Calculated properties

| formula | space group | system | functional | result |
|---|---|---|---|---|
| Nb₃MoN₄ | P-6m2 | neutral V_Nb (site 1 of 2), 32-atom cell | hybrid DFT (HSE06) | density of electronic states g(E) within roughly 0.4 eV on either side of the Fermi level 0.362 states/eV per atom |
| Rh₂CoAl | Fm-3m | (110) surface plane, 8.3 Å film | DFT (r2SCAN) | surface energy per unit area 1.97 J/m2 |
| Cr4AgZnSe8 | I-4m2 | I substituting for Se (next to 1 Ag and 3 Cr), 1 in 16 | DFT (PBEsol) | density of electronic states g(E) within roughly 0.4 eV on either side of the Fermi level 0.269 states/eV per atom; spin polarisation of the electronic states near the Fermi level 77.72 %; M_tot per cell 23.02 μ_B; largest local spin magnetic moment μ_spin 2.869 μ_B |
| Fe₃As | P6₃/mmc | (10-10) surface plane, 13.0 Å film | HSE03 | calculated band gap Eg 0.00 eV |